CoNi, (001) film, about 8 Å thick ({10-11} on the underlying hexagonal axes), with Fe for the outermost Co by PBEsol+DMFT => theoretical band-gap energy 0.00 eV
Sn5As4P (I4/mmm), (001) surface, 14.2 Å film by hybrid DFT (HSE06) => theoretical band-gap energy 0.00 eV
(1 0 1)-oriented CaRuB surface (P4/nmm), 10.6 Å thin film by hybrid DFT (HSE06) => theoretical band-gap energy 0.00 eV
KTbS2 (R-3m) by DFT-PBEsol => theoretical band-gap energy 0.20 eV